At the r2SCAN with HSE06 band edges level, NiSi2/Si(111), with F segregation (remark: this method failed its lab check) shows an electron Schottky barrier of 0.55 eV and a hole Schottky barrier of 0.57 eV. At the r2SCAN with HSE06 band edges level, NiGe/Ge(111) shows an electron Schottky barrier of 0.66 eV and a hole Schottky barrier of 0.00 eV. In the lab, NiGe on Ge shows a Schottky barrier for electrons of 0.56 eV (n-type Ge, low-temperature diode measurements, Arrhenius thermionic emission) and a Schottky barrier for holes of 0.49 eV (film, 298 K, sulfur-segregated interface, approximate, I-V thermionic emission). According to r2SCAN+rVV10 with HSE06 band edges, Nb(110) on BaF2(110) (fluorite structure) has an electron Schottky barrier of 2.34 eV. At the r2SCAN+rVV10 with HSE06 band edges level, monolayer GeS in contact with Re(0001) (remark: the sheet didn't stay whole; this method failed a lab check: a barrier's change between two contacts, against spectra) shows an electron Schottky barrier of 0.855 eV and a hole Schottky barrier of 1.545 eV.